Computed values

When O vacancy with added N near the amorphous HfO₂/amorphous SiO₂ interface (2.0 Å into the amorphous HfO2 from interface 1) is calculated with DFT (r2SCAN) (remark: one site in one model; the glass itself may hold the carrier; the passivant doesn't stay bonded at the defect; a nearby site is lower; a lower state of another sort isn't counted; includes a wider rearrangement of the stack; the same calculation in HSE06 missed its lab check), the defect level (+4/+3) above EV of a-HfO₂ is 0.54 eV.